First-principles data

## 1L WSe₂ covered by amorphous HfO₂, W atom (bonded to 1 H at 2.03 Å and 5 Se at 2.49 to 2.53 Å; bonded to the added H; 3.1 Å into the monolayer WSe2 from the other interface) at a Se vacancy with added 2 H (charge +2; 1.3 Å into the monolayer WSe2 from the interface) in a stack
r²SCAN ΔSCF on HSE06+D3(BJ) geometries results
remark: atoms' shifts narrowly missed their lab check; one small model of the interface
core-level W 4f binding-energy shift (relative to the same atom without the defect): 0.63 eV